r²SCAN gives an O vacancy in a stack of monoclinic HfO2(010) between TiN(001) electrodes with 3.7 more O per nm² (2.0 Å from the electrode's outer plane at interface 2, at a site bonded to 2 Hf + 1 Ti, 9.4×10¹³ per cm²) (remark: one site in one model; the defect moves or rebonds away from this site; includes another atom's leaving its site) a number of electrons transferred from the defect to the electrode (Bader) of 1.11 and a shortest Ti-Hf distance across the vacancy of 3.31 Å.
HSE gives C on O's site in a stack of monoclinic HfO2(010) between W(110) electrodes with 5.6 more O per nm² (1.5 Å from the electrode's outer plane at interface 1, at a site bonded to 2 Hf + 2 W, 9.4×10¹³ per cm²) (remark: one site in one model) a number of electrons transferred from the defect to the electrode (Bader) of -0.44 and a Bader charge on C of -1.66 e.